{"compound": "W2Si", "space_group": "#140", "system": "V_W (q = 0) defect, 24-atom supercell", "method": "revTPSS", "density of states within about 0.4 eV of the Fermi level [states/eV per atom]": 0.575}
{"compound": "CoRh4", "space_group": "#12", "system": "(001) facet, 5.6 Å thick", "method": "LDA", "remark": "doubtful: it includes the strain energy of another functional's geometry", "surface energy [J/m2]": 3.12}